Simulation summary

[PW91] NbTaN2 in No. 174: calculated bandgap energy = 0.00 eV
[GW (G0W0 from PBE)] Al2GaInO6 in No. 146: calculated bandgap energy = 4.99 eV
[HSE06@PBE] Mo2S3Te in No. 156: calculated bandgap energy = 0.72 eV
[SCAN] ReSnS3Se in No. 156, +1.2% uniaxial strain parallel to [0001]: calculated bandgap energy = 0.00 eV
[GGA-PBEsol] Cu4ZrLu2Ca in No. 166, +1.5% axial strain along [0001] at fixed cross-section: calculated bandgap energy = 0.00 eV
[LDA] Cd5S3Se2 in R3m, +3% biaxial strain in the (0001) plane, other dimensions held: calculated bandgap energy = 0.44 eV
[LDA] Si4GeSn3 in Cm, -1.5% biaxial strain in the (001) plane: calculated bandgap energy = 0.00 eV
[GGA-PBE] Ti3HfO8 in No. 65, (010) biaxial strain, ε = -1.5%: calculated bandgap energy = 1.96 eV
[optB88-vdW] Ti4CN3 in No. 12, +1.6% uniaxial strain parallel to [100]: calculated bandgap energy = 0.00 eV
[GW (G0W0 from PBE)] zinc-blende BeO: calculated bandgap energy = 9.36 eV; vs measured: BeO (P63mc): band gap = 10.59 eV (ground-state structure, not zinc-blende; at Γ)
[LDA] ZnCd6S7 in No. 119, (110) biaxial strain, ε = -2%: calculated bandgap energy = 1.01 eV
[PBE0@PBE] GeSiN2O in P21, -2% biaxial strain in the (100) plane: calculated bandgap energy = 6.08 eV
[PBEsol0] Mg2Hg3S5 in Imm2: calculated bandgap energy = 2.31 eV
[vdW-DF-cx] GaTlZnO4 in No. 160, +1% uniaxial strain parallel to [11-20]: calculated bandgap energy = 0.30 eV
[GGA-PBE] MgHgSeTe in P3m1: calculated bandgap energy = 0.24 eV
[AM05] A15 V3Ge: calculated bandgap energy = 0.00 eV; vs measured: band gap = 0 eV (A15, a metal, no gap)